crystal & system & functional & remark & result \\
\hline
the transition state of the gas-phase abstraction InCl3 + GeH3 → InCl2 + GeH3Cl & doublet path & ωB97X-D3(BJ) & - & imaginary frequency magnitude 184 1/cm; In–Ge distance for the extra bond between the two reactants 2.83 Å; Mayer bond order of the additional In–Ge bond between the two reactants 0.50; Hirshfeld charge of the first reactant fragment -0.17 e; net spin population on the first reactant fragment 0.68 \\
the transition state of the gas-phase protolysis YCp3 + CH3OH → Y(CH3O)Cp2 + CpH & singlet path & ωB97X-D3(BJ) & - & imaginary frequency magnitude 1109 1/cm; Hirshfeld charge of the first reactant fragment 0.09 e \\
gas-phase protonolysis TS for SiH(CH$_3$)$_3$ + CH$_3$SH → SiH(CH$_3$)$_2$(SCH$_3$) + CH$_4$ & singlet path & ωB97X-D3(BJ) & - & imaginary frequency magnitude 1074 1/cm; Si–H distance for the extra bond between the two reactants 1.80 Å; Mayer bond order of the additional Si–H bond between the two reactants 0.18; Hirshfeld charge of the first reactant fragment 0.15 e \\
the transition state of the gas-phase insertion MoHCp(CO)3 + SiCl2 → Mo(SiHCl2)Cp(CO)3 & singlet path & ωB97X-D3(BJ) & - & imaginary frequency magnitude 275 1/cm; Hirshfeld charge of the first reactant fragment 0.35 e \\
transition state of the gas-phase ligand exchange Si(CH3)3(N(CH3)2) + GeH4 → SiH(CH3)3 + GeH3N(CH3)2 & singlet path & ωB97X-D3(BJ) & - & imaginary frequency magnitude 134 1/cm; Si–Ge distance for the extra bond between the two reactants 2.97 Å; Mayer bond order of the additional Si–Ge bond between the two reactants 0.13; Hirshfeld charge of the first reactant fragment 0.04 e \\
gas-phase protonolysis TS for WCl$_4$F$_2$ + HF → WCl$_3$F$_3$ + HCl & singlet path & ωB97X-D3(BJ) & - & imaginary frequency magnitude 463 1/cm; Hirshfeld charge of the first reactant fragment 0.05 e \\
gas-phase protonolysis TS for SiHClF$_2$ + HF → SiHF$_3$ + HCl & singlet path & ωB97X-D3(BJ) & - & imaginary frequency magnitude 348 1/cm; Hirshfeld charge of the first reactant fragment -0.10 e \\
saddle point for the gas-phase Co(CH$_2$CHCH$_2$)(CO)$_3$ + SiCl$_4$ → CoCl(CO)$_3$ + SiCl$_3$CH$_2$CHCH$_2$ ligand-exchange reaction & singlet path, step 1 of 2 & ωB97X-D3(BJ) & - & imaginary frequency magnitude 112 1/cm; Co–Si distance for the extra bond between the two reactants 2.55 Å; Mayer bond order of the additional Co–Si bond between the two reactants 0.46; Hirshfeld charge of the first reactant fragment 0.05 e \\
saddle point for the gas-phase SnH$_3$Cl + AlH$_3$ → SnH$_4$ + AlH$_2$Cl ligand-exchange reaction & singlet path & ωB97X-D3(BJ) & - & imaginary frequency magnitude 158 1/cm; Sn–Al distance for the extra bond between the two reactants 3.17 Å; Mayer bond order of the additional Sn–Al bond between the two reactants 0.17; Hirshfeld charge of the first reactant fragment 0.12 e \\
the transition state of the gas-phase protolysis BHBr2 + H2 → BH2Br + HBr & singlet path & ωB97X-D3(BJ) & - & imaginary frequency magnitude 808 1/cm; B–H distance for the extra bond between the two reactants 1.47 Å; Mayer bond order of the additional B–H bond between the two reactants 0.20; Hirshfeld charge of the first reactant fragment -0.12 e \\
transition state of the gas-phase ligand exchange Rh(MeCp)(chd) + Al(CH3)3 → Rh(CH3)(chd) + Al(MeCp)(CH3)2 & singlet path, step 1 of 2; chd: 1,3-cyclohexadiene & ωB97X-D3(BJ) & - & imaginary frequency magnitude 104 1/cm; Hirshfeld charge of the first reactant fragment 0.29 e \\
transition state of the gas-phase protolysis Rh(hfac)(CO)2 + CH3CH(CH3)OH → Rh(CH3CH(CH3)O)(CO)2 + Hhfac & singlet path; Hhfac: hexafluoroacetylacetone (enol), hfac: hexafluoroacetylacetonate & ωB97X-D3(BJ) & - & imaginary frequency magnitude 178 1/cm; Rh–C distance for the extra bond between the two reactants 2.40 Å; Mayer bond order of the additional Rh–C bond between the two reactants 0.18; Rh–H distance for the extra bond between the two reactants 1.85 Å; Mayer bond order of the additional Rh–H bond between the two reactants 0.22; Hirshfeld charge of the first reactant fragment -0.27 e \\
transition state of the gas-phase protolysis Al(CH3CH(CH3)O)(CH3)2 + PH3 → Al(CH3CH(CH3)O)(CH3)(PH2) + CH4 & singlet path & ωB97X-D3(BJ) & - & imaginary frequency magnitude 1307 1/cm; Al–H distance for the extra bond between the two reactants 1.72 Å; Mayer bond order of the additional Al–H bond between the two reactants 0.24; Hirshfeld charge of the first reactant fragment 0.00 e \\
the transition state of the gas-phase ligand exchange TiBr4 + Ga(CH3)3 → Ti(CH3)Br3 + Ga(CH3)2Br & singlet path, step 1 of 2 & ωB97X-D3(BJ) & - & imaginary frequency magnitude 20 1/cm; Ti–Ga distance for the extra bond between the two reactants 2.69 Å; Mayer bond order of the additional Ti–Ga bond between the two reactants 0.24; Ti–C distance for the extra bond between the two reactants 2.58 Å; Mayer bond order of the additional Ti–C bond between the two reactants 0.39; Hirshfeld charge of the first reactant fragment -0.10 e \\
the transition state of the gas-phase oxygen transfer Ir(hfac)(CO) + N2O → IrO(hfac)(CO) + N2 & singlet path; hfac: hexafluoroacetylacetonate & ωB97X-D3(BJ) & - & imaginary frequency magnitude 878 1/cm; Ir–N distance for the extra bond between the two reactants 2.97 Å; Mayer bond order of the additional Ir–N bond between the two reactants 0.18; Hirshfeld charge of the first reactant fragment -0.10 e \\
transition state of the gas-phase protolysis WO2Cl2 + (CH3)2NNH2 → WO2(CH3N(CH3)NH)Cl + HCl & singlet path & ωB97X-D3(BJ) & - & imaginary frequency magnitude 634 1/cm; Hirshfeld charge of the first reactant fragment -0.29 e \\
saddle point for the gas-phase RuCl4 + H2O2 → Ru(OOH)Cl3 + HCl protonolysis reaction & S = 0 pathway & ωB97X-D3(BJ) & spin-contaminated & imaginary frequency magnitude 910 1/cm; Hirshfeld charge of the first reactant fragment -0.14 e; first-reactant net spin population, absolute value 0.00 \\
oxidised Ti nitride surface cluster Ti(OH)$_3$-NH$_2$, first transition state of aqueous Ti-N bond cleavage by HF & 3 further explicit waters, etchant at 1 mol/L, a path on which the metal first binds the new group; at this point: Ti-F forms & B3LYP-D4/C-PCM & - & imaginary frequency magnitude 97 1/cm; angle between the incoming and leaving groups at the reaction center 75 degrees \\
transition state of the gas-phase abstraction Nb(N(CH3)2)5 + H → Nb(CH3NCH2)(N(CH3)2)4 + H2 & doublet path & ωB97X-D3(BJ) & - & imaginary frequency magnitude 984 1/cm; Hirshfeld charge of the first reactant fragment 0.07 e; net spin population on the first reactant fragment 0.46 \\
the transition state of the gas-phase abstraction SnCl2 + GeH3 → SnCl + GeH3Cl & doublet path & ωB97X-D3(BJ) & - & imaginary frequency magnitude 202 1/cm; Sn–Ge distance for the extra bond between the two reactants 2.95 Å; Mayer bond order of the additional Sn–Ge bond between the two reactants 0.49; Hirshfeld charge of the first reactant fragment -0.13 e; net spin population on the first reactant fragment 0.71 \\